DFT results

## nitrogen-doped Si3Ge (P-4m2) containing 1.9×10²⁰ cm⁻³ of substitutional N_Si (0.521% of that sublattice), ordered alloy, q = 0 dopants in a periodic supercell, 4 Si first neighbours, undoped-host r2SCAN lattice parameters, site symmetry Cs, scalar-relativistic
DFT (r2SCAN) results
remark: not checked against measurements
CBM weight on N: 0.0 %
Ec(minority spin) − Ec(majority spin): 0.003 eV